Calculated properties

DFT (LDA) gives wurtzite GaN with 8.33% Gd on the cation sublattice ((0001) film, -3% biaxial strain, one Ga44Gd4N48 SQS) (remark: the same calculation in r2SCAN+rVV10 missed its lab check) an optical permittivity perpendicular to c of 5.81 and an optical permittivity along c of 6.18. DFT (LDA) gives wurtzite AlN with 33.3% Lu on the cation sublattice ((0001) film, +3% biaxial strain, one Al32Lu16N48 SQS) (remark: the same calculation in r2SCAN+rVV10 missed its lab check) an optical permittivity perpendicular to c of 5.48 and an optical permittivity along c of 5.77. DFT-r2SCAN predicts that wurtzite AlN co-doped with Sr (8.33% of cation sites) and Zr (8.33% of cation sites) (fully relaxed Al40Sr4Zr4N48 supercell, one special quasi-random structure) (remark: the same calculation in r2SCAN+rVV10 missed its lab check) has an optical permittivity perpendicular to c of 4.76 and an optical permittivity along c of 4.96. DFT-r2SCAN predicts that wurtzite Al0.75Sc0.25N with Y on 16.7% of the cation sites ((0001) film at +1% biaxial strain, one quasi-random Al28Sc12Y8N48 cell) (remark: the same calculation in r2SCAN+rVV10 missed its lab check) has an optical permittivity perpendicular to c of 5.23 and an optical permittivity along c of 5.42. DFT-PBEsol gives wurtzite Al0.75Sc0.25N with 4.17% La on the cation sublattice (fully relaxed Al34Sc12La2N48 supercell, one special quasi-random structure) (remark: the same calculation in r2SCAN+rVV10 missed its lab check) an optical permittivity perpendicular to c of 5.50 and an optical permittivity along c of 5.69. DFT (LDA) gives wurtzite AlN with Ca on 16.7% of the cation sites and Si on 16.7% of the cation sites ((0001) film at -1% biaxial strain, one quasi-random Al32Ca8Si8N48 cell) (remark: the same calculation in r2SCAN+rVV10 missed its lab check) an optical permittivity perpendicular to c of 4.81 and an optical permittivity along c of 4.96. DFT-PBEsol predicts that wurtzite AlN with Sc on 29.2% of the cation sites (stress-free, one quasi-random Al34Sc14N48 cell) (remark: the same calculation in r2SCAN+rVV10 missed its lab check) has an optical permittivity perpendicular to c of 5.30 and an optical permittivity along c of 5.59. DFT-r2SCAN predicts that layer-ordered wurtzite AlN with La on 16.7% of cation sites, all in every second (0001) cation layer (unstrained Al40La8N48 supercell) (remark: the same calculation in r2SCAN+rVV10 missed its lab check) has an optical permittivity perpendicular to c of 5.23 and an optical permittivity along c of 5.09. DFT-r2SCAN predicts that wurtzite AlN co-doped with Ca (16.7% of cation sites) and Hf (16.7% of cation sites) ((0001) film, +1% biaxial strain, one Al32Ca8Hf8N48 SQS) (remark: the same calculation in r2SCAN+rVV10 missed its lab check) has an optical permittivity perpendicular to c of 4.93 and an optical permittivity along c of 5.11. DFT-r2SCAN predicts that wurtzite AlN co-doped with Ca (8.33% of cation sites) and Si (8.33% of cation sites) (fully relaxed Al40Ca4Si4N48 supercell, one special quasi-random structure) (remark: the same calculation in r2SCAN+rVV10 missed its lab check) has an optical permittivity perpendicular to c of 4.34 and an optical permittivity along c of 4.51. DFT (LDA) gives wurtzite GaN co-doped with Li (8.33% of cation sites) and Hf (16.7% of cation sites) (fully relaxed Ga36Hf8Li4N48 supercell, one special quasi-random structure) (remark: the same calculation in r2SCAN+rVV10 missed its lab check) an optical permittivity perpendicular to c of 6.06 and an optical permittivity along c of 6.27. r2SCAN+rVV10 predicts that wurtzite Al0.67Sc0.33N co-doped with Be on 4.17% of cation sites and O on 4.17% of anion sites (fully relaxed Al30Sc16Be2N46O2 supercell, one special quasi-random structure) (remark: this method missed its lab check) has an optical permittivity perpendicular to c of 4.90 and an optical permittivity along c of 5.14. r2SCAN+rVV10 predicts that Si-substituted wurtzite AlN (cation-site fraction 6.25%) with compensating cation vacancies (cation-site fraction 2.08%) (fully relaxed Al44Si3N48 supercell, one special quasi-random structure) (remark: this method missed its lab check) has an optical permittivity perpendicular to c of 4.20 and an optical permittivity along c of 4.39. DFT-HSE06 predicts that wurtzite GaN co-doped with Zn (4.17% of cation sites) and Hf (4.17% of cation sites) (fully relaxed Ga44Zn2Hf2N48 supercell, one special quasi-random structure) (remark: the same calculation in r2SCAN+rVV10 missed its lab check) has an optical permittivity perpendicular to c of 5.18 and an optical permittivity along c of 5.34. DFT-r2SCAN predicts that wurtzite GaN with La on 33.3% of the cation sites ((0001) film at +3% biaxial strain, one quasi-random Ga32La16N48 cell) (remark: the same calculation in r2SCAN+rVV10 missed its lab check) has an optical permittivity perpendicular to c of 6.94 and an optical permittivity along c of 6.73. r2SCAN+rVV10 gives wurtzite GaN co-doped with Mg (33.3% of cation sites) and Nb (16.7% of cation sites) (fully relaxed Ga24Mg16Nb8N48 supercell, one special quasi-random structure) (remark: this method missed its lab check) an optical permittivity perpendicular to c of 5.81 and an optical permittivity along c of 6.12. r2SCAN+rVV10 gives wurtzite GaN co-doped with Be on 2.08% of cation sites and O on 2.08% of anion sites (fully relaxed Ga47BeN47O supercell, one special quasi-random structure) (remark: this method missed its lab check) an optical permittivity perpendicular to c of 5.33 and an optical permittivity along c of 5.48. DFT-r2SCAN gives wurtzite GaN with 8.33% Lu on the cation sublattice ((0001) film, +1% biaxial strain, one Ga44Lu4N48 SQS) (remark: the same calculation in r2SCAN+rVV10 missed its lab check) an optical permittivity perpendicular to c of 5.59 and an optical permittivity along c of 5.69. r2SCAN+rVV10 gives wurtzite GaN with Mg on 16.7% of the cation sites and Hf on 16.7% of the cation sites ((0001) film at -2% biaxial strain, one quasi-random Ga32Mg8Hf8N48 cell) (remark: this method missed its lab check) an optical permittivity perpendicular to c of 5.51 and an optical permittivity along c of 5.76. DFT-PBEsol gives wurtzite GaN with 20.8% Sc on the cation sublattice (fully relaxed Ga38Sc10N48 supercell, one special quasi-random structure) (remark: the same calculation in r2SCAN+rVV10 missed its lab check) an optical permittivity perpendicular to c of 6.11 and an optical permittivity along c of 6.28. DFT (LDA) predicts that wurtzite ZnO with 25% Be on the cation sublattice ((0001) film, +3% biaxial strain, one Zn36Be12O48 SQS) (remark: the same calculation in r2SCAN+rVV10 missed its lab check) has an optical permittivity perpendicular to c of 4.27 and an optical permittivity along c of 4.31. DFT-r2SCAN predicts that w-Al0.75Sc0.25N with 12.5% O on the anion sublattice and 4.17% compensating vacancies on the cation sublattice (fully relaxed Al34Sc12N42O6 supercell, one special quasi-random structure) (remark: the same calculation in r2SCAN+rVV10 missed its lab check) has an optical permittivity perpendicular to c of 4.53 and an optical permittivity along c of 4.67. DFT-r2SCAN gives wurtzite AlN with 4.17% La on the cation sublattice (fully relaxed Al46La2N48 supercell, one special quasi-random structure) (remark: the same calculation in r2SCAN+rVV10 missed its lab check) an optical permittivity perpendicular to c of 4.42 and an optical permittivity along c of 4.59. DFT-PBEsol gives wurtzite AlN with 33.3% Gd on the cation sublattice (fully relaxed Al32Gd16N48 supercell, one special quasi-random structure) (remark: the same calculation in r2SCAN+rVV10 missed its lab check) an optical permittivity perpendicular to c of 5.95 and an optical permittivity along c of 6.01.